Calculated properties

V_P (q = 0) in LaNi2P2 [I4/mmm] (P-rich) was studied in r²SCAN, where its E_f (unrelaxed) equals 2.83 eV and its total magnetic moment change ΔM equals 0.0 μ_B.

SrLaO (20-1) [C2/m] (outermost layer O, subsurface La) was studied in r2SCAN+rVV10, where its surface energy σ equals 0.52 J/m².

A random alloy of Hf2Ge0.25Ni0.75 [I4/mcm] was studied in r²SCAN, where its atomic volume equals 18.2 Å^3/atom.

Within HSE06, Nb on W's site next to a vacancy of S in 2H-WS2 [P63/mmc] is found to have a net magnetic moment of the defect with charge -1 of 0 μ_B.

SrV4O10 [P-1] was studied in r2SCAN+U, where its magnetic moment per atom equals 0.13 μB/atom.

Within HSE06, Ag3CuIn4Te8 (110) [P-4] (outermost layer AgCuIn2Te4, subsurface Te, from the bulk band edges) is found to have an electron affinity of 4.42 eV.

Within r2SCAN with HSE06 band edges, Ba vacancy in BaLa2PtO5 [P4/mbm] (in the growth that favours it most) (remark: further charges may be stable) is found to have a defect formation energy at the valence band maximum (q = -1) of 2.66 eV and a defect formation energy at the valence band maximum (q = -2) of 3.33 eV.

La2NiO4 (112) [P42/ncm] (outermost layer O, subsurface a half-occupied layer of O, 2 Ni, 2 O and LaO, from the bulk band edges) was studied in r2SCAN+U, where its electron affinity equals 1.92 eV.